compound, space group, system, method, theoretical band gap Eg [eV]
(111) Hf6In2S surface, Fm-3m, 5.3 Å thick layer, hybrid DFT (HSE06), 0.00
(11-20) Ru4Ti3Zn surface, R-3m, 6.4 Å thick layer, hybrid DFT (HSE06), 0.00
Bi7La3, -, "slab cut parallel to the (010) plane, thickness ~13 Å, As replacing the outermost Bi atoms", hybrid DFT (HSE06), 0.00
(100) AlPt5Zn2 surface, Pbam, 5.4 Å thick layer, DFT (r2SCAN), 0.00
(100) ordered CdSn0.5Si0.5As2 surface, I-4, 9.0 Å thick layer, hybrid DFT (HSE06), 1.13
(100) AsBa2MgSb surface, Cmc2_1, 9.5 Å thick layer, BLYP, 0.85
(100) BiGa2Sn2 surface, P4/mbm, 12.8 Å thick layer, r2SCAN+SOC, 0.00
EuIn4, C2/m, -, DFT (r2SCAN), 0.00
(010) CKN surface, Cc, 8.7 Å thick layer, hybrid DFT (HSE06), 6.66
(010) Cl3CsK2 surface, Immm, 13.1 Å thick layer, hybrid DFT (HSE06), 5.99
(10-10) Al5Mn surface, P6_322, 4.1 Å thick layer, PBEsol+SOC, 0.00
RbCrSe2, R3m, -, r2SCAN+SOC, 1.04
(110) Cu3Pd2Y2 surface, C2/m, 7.7 Å thick layer, TM, 0.00
RbAgGaF6, C2, -, hybrid DFT (HSE06), 0.00
ZnWN2, P63/mmc, "(11-20) surface, 4.3 Å film", mBEEF, 0.20
ZrMoGe, Pnma, "(001) surface, 12.4 Å film", r2SCAN+SOC, 0.00